DFT results

RPBE run on Ge diffusion along the coincidence interface of Ir(111) with O-terminated α-quartz SiO₂(0001), 13:4 coincidence cell, rotation angle 13.9°, SiO₂ strained by -0.4% and -0.4% (remark: the same calculation in r2SCAN missed its lab check; an idealized interface) finished: excess energy of Ge on a substitutional site over the most favorable Ge configuration there = 0.12 eV, energy difference between the substitutional Ge–vacancy pair on Ir sites and the most stable state of Ge there = 0.00 eV
RPBE run on Ge migration along the Ti-terminated Cu(111)/TiN(111) coincidence interface, 4:3 coincidence cell, rotation angle 30°, TiN strained by -2.4% and -2.4% (remark: the same calculation in r2SCAN missed its lab check; an idealized interface) finished: excess energy of Ge on a substitutional site over the most favorable Ge configuration there = 0.00 eV, energy difference between the substitutional Ge–vacancy pair on Cu sites and the most stable state of Ge there = 0.63 eV, Ge interstitial(cy) energy relative to the Ge ground-state configuration there = 0.59 eV